With r2SCAN, we obtain for an O atom (bonded to 2 Ga and 2 Zn; to 1 In, 1 Ga and 1 Zn without the defect; 2.33 Å from the defect) at interstitial H (charge -1; as a hydroxyl; nearest metals Ga at 2.4 Å, In at 2.6 Å, Ga at 2.7 Å, Ga at 2.9 Å and Zn at 3.1 Å) in a-InGaZnO<sub>4</sub> (cooling rate 3 K/ps) (remark: not checked against measurements; a learned potential made the glass; metals trap two of the electrons, and in HSE06 such forms are almost never as stable as charge +1; without the cell's charged background, about 0.2 eV higher per unit of positive charge; with the core hole its sign may differ) an O 1s binding energy shift in the initial-state approximation, relative to the O mean in the pristine film of -0.13 eV and an initial-state chemical shift of the O 1s XPS binding energy from the same atom's defect-free value of -0.23 eV.